Simulation summary

## trigonal Ac₃ScP₂N₆ [#164]
r2SCAN with spin–orbit coupling results
valence-band spin-splitting energy: 0.00 meV
spin-splitting coefficient αVB: 0.00 eV Å
energy separation of the spin-split conduction bands: 0.00 meV
conduction band spin splitting parameter αc: 0.00 eV Å

## monoclinic Na₂AsBr₅ [#5]
r2SCAN with spin–orbit coupling results
valence-band spin-splitting energy: 26 meV
energy separation of the spin-split conduction bands: 2 meV

## K2ZrGeS5 [Cmc21]
r2SCAN with spin–orbit coupling results
valence-band spin-splitting energy: 0.00 meV
energy separation of the spin-split conduction bands: 0.00 meV

## trigonal Li₂SnCl₆ [#162]
r2SCAN with spin–orbit coupling results
valence-band spin-splitting energy: 0.00 meV
spin-splitting coefficient αVB: 0.00 eV Å
energy separation of the spin-split conduction bands: 0.00 meV
conduction band spin splitting parameter αc: 0.00 eV Å

## trigonal SrSnTeO₆ [#149]
r2SCAN with spin–orbit coupling results
valence-band spin-splitting energy: 7 meV
energy separation of the spin-split conduction bands: 0.00 meV

## monoclinic Cs₄Rb₃AgF₈ [#12]
r2SCAN with spin–orbit coupling results
valence-band spin-splitting energy: 0.00 meV
spin-splitting coefficient αVB: 0.00 eV Å
energy separation of the spin-split conduction bands: 0.00 meV
conduction band spin splitting parameter αc: 0.00 eV Å

## tetragonal LaInOSe₂ [#129]
r2SCAN with spin–orbit coupling results
valence-band spin-splitting energy: 0.00 meV
spin-splitting coefficient αVB: 0.00 eV Å
energy separation of the spin-split conduction bands: 0.00 meV
conduction band spin splitting parameter αc: 0.00 eV Å

## B2 KCl
r2SCAN with spin–orbit coupling results
valence-band spin-splitting energy: 0.00 meV
spin-splitting coefficient αVB: 0.00 eV Å
energy separation of the spin-split conduction bands: 0.00 meV
conduction band spin splitting parameter αc: 0.00 eV Å